Q: What does evGW0 from r2SCAN give for RbZnSb (P63/mmc)?
A: The minimum direct band gap (evGW0) is 1.42 eV.

Q: What does evGW0 from r2SCAN give for NaAl(CO₃)₂ (R-3, rhombohedral)?
A: The minimum direct band gap (evGW0) is 9.91 eV.

In the lab, As2O3 (monoclinic, P21/c) shows a band gap of 4.0 eV.
Task: estimate the evGW0 from r2SCAN result for As₂O₃ (P321, trigonal).
Answer: minimum direct band gap (evGW0) 6.22 eV

Task: estimate the evGW0 from r2SCAN result for LiNO₃ (P4₃32, cubic).
Answer: minimum direct band gap (evGW0) 9.93 eV

Task: estimate the evGW0 from r2SCAN result for InAl(BO3)2 (R-3).
Answer: minimum direct band gap (evGW0) 7.48 eV

Q: What does evGW0 from r2SCAN give for CaLaMgTaO₆ (R3, rhombohedral)?
A: The minimum direct band gap (evGW0) is 7.44 eV.

Q: What does evGW0 from r2SCAN give for NaSiBO₄ (P6₃, hexagonal)?
A: The minimum direct band gap (evGW0) is 9.56 eV.